Calculated properties

| Compound | Symmetry | System | Theory | Remark | Result | expt. |
|---|---|---|---|---|---|---|
| AgCu4 | C2/m | Mn substituting for Cu, 1 in 24 | HISS | - | density of states within about 0.4 eV of the Fermi level 0.206 states/eV per atom; spin polarisation near the Fermi level -5.03 %; net spin moment of the cell 4.641 μB; largest spin moment on one atom 4.481 μB | - |
| Mg4Ag2Cu | R-3m | Ca substituting for Mg (11-fold site), 1 in 16 | r²SCAN+rVV10 | - | substitution energy 0.1 eV | - |
| Au3Cu | R-3m | (11-20) surface, 5.7 Å film | LDA | - | work function 4.9 eV | - |
| MoPt3Pd3(0001) slab | P63/m | 6.7 Å film | vdW-DF3-opt2 | - | density of states within about 0.2 eV of the Fermi level 0.840 states/eV per atom | - |
| AlCoNiAg | Pmmm | - | TM | - | net magnetic moment 0.3 μB/atom | - |
| LiH2N | C2/c | atomically thin sheet, 3 layers | HSE06+D3 | - | ionization energy 5.2 eV | - |
| Nb3Pd | Pm-3n | neutral Nb vacancy, 32-atom cell | HSE06 | - | density of states within about 0.4 eV of the Fermi level 0.701 states/eV per atom | - |
| Sc3Zn2In | P4/mmm | substitutional Nb on the Sc site (NbSc) (8-fold site), 1 in 12 | PBEsol+DMFT | - | largest lasting moment of a d shell in the paramagnet 0.214 μB; largest instantaneous moment of a d shell 1.831 μB | - |
| Ca3Cu2O5(010) slab | Immm | 7.6 Å film | optPBE-vdW | - | density of states within about 0.2 eV of the Fermi level 0.343 states/eV per atom | - |
| kesterite-type copper zinc germanium sulfide | - | substitutional Ti on the Zn site (TiZn), 1 in 4 | r²SCAN+D3(BJ)-ATM | - | substitution energy -0.4 eV | - |
| Cd3HgSeTe3 | Cm | (010) surface, 9.1 Å film | HISS | - | ionization energy 6.1 eV | - |
| Fe2MnGeN | I4/mcm | - | PBEsol | not the ground state | volume 10 Å³/atom | - |
| CaInN | P4/nmm | - | r²SCAN+D3(BJ) | - | formation energy -0.7 eV/atom | - |
| Ga3SiCP3 | Pm | - | MS-B86bl | - | hole mass (harmonic mean over directions) 0.330 m_e | - |
| Pd4P | I41/a | (110) surface, 7.2 Å film | PBEsol | - | surface energy 1.5 J/m2 | - |
| Ba2GaBi5 | I4mm | Pb substituting for Bi (12-fold site), 1 in 20 | r²SCAN | doubtful: it includes the strain energy of another functional's geometry | substitution energy -0.3 eV | - |
| L12 AuCu3 | Pm-3m | substitutional In on the Cu site (InCu), 16.7% In | SG4 | - | density of states within about 0.4 eV of the Fermi level 0.297 states/eV per atom | - |
| CdGa4Bi4S(010) slab | R3m | 6.6 Å film | PBEsol | - | theoretical smallest direct gap 0.423 eV | - |
| Co2Ni3Al2(100) slab | C2/m | 11.2 Å film | PBEsol | - | density of states within about 0.2 eV of the Fermi level 1.056 states/eV per atom; spin polarisation near the Fermi level -44.44 %; largest spin moment on one atom 1.538 μB | - |
| Mg2LaSnGe | - | (100) thin film, about 9 Å thick, with In for the outermost Mg | PBEsol | doubtful | density of states within about 0.2 eV of the Fermi level 0.530 states/eV per atom | - |
| LiNbO3-type ZnSnO3 | R3c | Mg substituting for Zn, 1 in 8 | HSE06 | - | theoretical widest gap near the Fermi level 3.250 eV; theoretical gap between filled and empty levels 3.250 eV | undoped ZnSnO3 (R3c): band gap 3.4 eV |
| Zr3CuAl3Si2(10-10) slab | P-62m | 11.6 Å film | r²SCAN | - | work function 3.5 eV | - |
| HfZrBi | I4mm | - | PBEsol | - | formation energy -0.3 eV/atom | - |
| Ti2VSi3(010) slab | Amm2 | 3.7 Å film | PET-OMat-S (machine-learned potential) | - | surface energy 2.0 J/m2 | - |
| Ti2Nb2C3 | C2/m | (001) surface, 5.3 Å film | PBEsol | - | work function 3.6 eV | - |
| CdSb2(0001) slab | P-3m1 | 5.5 Å film | r²SCAN | doubtful | work function 4.1 eV | - |
| LaCrOSe2 | C2/m | substitutional Sn on the Cr site (SnCr) (12-fold site), 1 in 6 | PBEsol+DMFT | - | largest lasting moment of a d shell in the paramagnet 3.381 μB; largest instantaneous moment of a d shell 3.586 μB | - |
| CaAl2O4 (monocalcium aluminate) | P21/m | substitutional P on the O site (PO) (site 2 of 4), 12.5% P | r²SCAN | doubtful | net spin moment of the cell 0.200 μB; largest spin moment on one atom 0.099 μB | - |
| MgPt3 | Pm-3m | neutral Pt-on-Mg antisite, 32-atom cell | r²SCAN+SOC | - | density of states within about 0.4 eV of the Fermi level 0.758 states/eV per atom | - |
| La5SnTe4 | I4/m | - | HSE03 | - | density of states within about 0.2 eV of the Fermi level 0.488 states/eV per atom | - |
| ScCo4Al8 | Immm | substitutional Pb on the Al site (PbAl) (next to 5 Al, 4 Co and 1 Sc), 1 in 16 | HSE06 | - | substitution energy 1.8 eV | - |
| Ca2HfPt7P3 | I-4m2 | neutral Pt vacancy (site 1 of 4), 26-atom cell, from the pure elements | r²SCAN | - | formation energy 2.0 eV | - |